DFT results

We ran HSE06 on r2SCAN geometries on an O atom (bonded to 4 In; 2.76 Å from the defect) at interstitial H (charge -1; as a hydroxyl; nearest metals In at 2.4 Å, In at 2.5 Å, In at 2.6 Å, In at 2.8 Å and In at 3.1 Å) in amorphous In$_{2}$O$_{3}$ (remark: such values missed their lab check; a learned potential made the glass; the structure isn't a minimum in HSE06; metals trap two of the electrons, and in HSE06 such forms are almost never as stable as charge +1; includes a lasting rearrangement of the glass) and found that its quadrupole coupling C_Q of ¹⁷O is 5.95 MHz.
When an O atom (bonded to 1 Ga and 2 Zn; to 1 In, 1 Ga and 2 Zn without the defect; 3.02 Å from the defect) at an O vacancy (charge 0; the missing O was bonded to 1 In and 2 Zn; nearest metals In at 2.0 Å, Zn at 2.2 Å, Zn at 2.6 Å, Ga at 3.1 Å and Ga at 3.3 Å) in low-density a-InGaZnO$_{4}$ model with ρ = 4.75 g·cm⁻³ is calculated with LAK on r2SCAN geometries (remark: such values missed their lab check; a learned potential made the glass; includes a lasting rearrangement of the glass), the quadrupole coupling C_Q of ¹⁷O is 3.62 MHz.
When an O atom (bonded to 2 In and 1 Zn; 3.98 Å from the defect) at interstitial H (charge -1; as a hydroxyl; nearest metals Zn at 2.5 Å, Ga at 2.6 Å, In at 2.8 Å, In at 2.9 Å and In at 3.0 Å) in a-In–Ga–Zn–O with cation ratio In:Ga:Zn = 2:3:1 is calculated with LAK on r2SCAN geometries (remark: such values missed their lab check; a learned potential made the glass; metals trap two of the electrons, and in HSE06 such forms are almost never as stable as charge +1; includes a lasting rearrangement of the glass), the quadrupole coupling C_Q of ¹⁷O is 4.10 MHz.
We ran r2SCAN meta-GGA on an O atom (bonded to 4 In; 3.98 Å from the defect) at an O vacancy holding one H (charge -1; as H on metal; the missing O was bonded to 2 In and 1 Zn; nearest metals In at 1.7 Å, In at 2.1 Å, Zn at 2.1 Å, In at 3.4 Å and In at 3.5 Å) in a-In–Ga–Zn–O with cation ratio In:Ga:Zn = 4:2:3 (remark: such values missed their lab check; a learned potential made the glass; metals trap two of the electrons, and in HSE06 such forms are almost never as stable as charge +1; the sign means little, as η is near 1) and found that its quadrupole coupling C_Q of ¹⁷O is 3.25 MHz and its field-gradient asymmetry η is 0.98.
When an O atom (neighbours Zn at 2.03 Å (which has 4 O), In at 2.12 Å (6 O), In at 2.14 Å (5 O), Zn at 2.23 Å (4 O); 3.64 Å from the defect) at an O vacancy holding two H (charge 0; as two H on metals; the missing O was bonded to 2 In, 1 Ga and 1 Zn; nearest metals In at 2.1 Å, In at 2.1 Å, Ga at 2.3 Å, Zn at 2.8 Å and Ga at 3.3 Å) in a-In–Ga–Zn–O with cation ratio In:Ga:Zn = 3:1:2 is calculated with HSE06 on r2SCAN geometries (remark: such values missed their lab check; a learned potential made the glass; includes a lasting rearrangement of the glass), the quadrupole coupling C_Q of ¹⁷O is 2.73 MHz and the field-gradient asymmetry η is 0.49.
We ran HSE06 on r2SCAN geometries on an O atom (bonded to 3 In and 1 Zn; 2.75 Å from the defect) at an O vacancy (charge +2; the missing O was bonded to 2 In and 1 Ga; nearest metals In at 2.0 Å, In at 2.2 Å, Ga at 2.3 Å, In at 3.6 Å and Zn at 3.8 Å) in a-In–Ga–Zn–O with cation ratio In:Ga:Zn = 10:1:1 (remark: such values missed their lab check; a learned potential made the glass; includes a lasting rearrangement of the glass) and found that its quadrupole coupling C_Q of ¹⁷O is 1.35 MHz.
When an O atom (bonded to 2 Ga and 1 Zn; 3.81 Å from the defect) at interstitial H (charge -1; as H on metal; nearest metals Zn at 1.7 Å, Zn at 1.7 Å, In at 2.7 Å, In at 3.2 Å and Zn at 3.4 Å) in a-In–Ga–Zn–O with cation ratio In:Ga:Zn = 2:1:2 is calculated with r2SCAN meta-GGA (remark: such values missed their lab check; a learned potential made the glass; usually not the lowest form at this charge), the quadrupole coupling C_Q of ¹⁷O is -4.91 MHz and the field-gradient asymmetry η is 0.64.
When an O atom (bonded to 2 In and 1 Ga; 3.69 Å from the defect) at interstitial H (charge +1; as a hydroxyl; nearest metals Zn at 2.4 Å, In at 2.5 Å, In at 2.6 Å, In at 2.7 Å and In at 2.7 Å) in a-In–Ga–Zn–O with cation ratio In:Ga:Zn = 4:1:1 is calculated with r2SCAN meta-GGA (remark: such values missed their lab check; a learned potential made the glass), the quadrupole coupling C_Q of ¹⁷O is 4.98 MHz and the field-gradient asymmetry η is 0.86.